Computed values

Crystal  Symmetry  Theory  V/N [Å³/atom]
monoclinic HfO₈Ti₃  P2/m, no. 10  MACE-MPA-0 (machine-learned potential)  11
AgTaNbMo3  Cmm2  PBEsol  16